| crystal | case | method | remark | out-of-plane IR intensity per cell [km/mol] |
|---|---|---|---|---|
| (101)-oriented alpha-cristobalite SiO2 with 4.9 Q3 Si-OH surface sites per nm² | band of the O-H stretch of weakly hydrogen-bonded OH bonded to Si (the higher in wavenumber of 2 such; 2 modes per cell) at the reacting site before the step O-H* + Hf(OEt)4 → O-Hf(OEt)3* + EtOH, cell covering 1.6 square nanometres | DFT-PBEsol | not checked against measurements | 3.4 |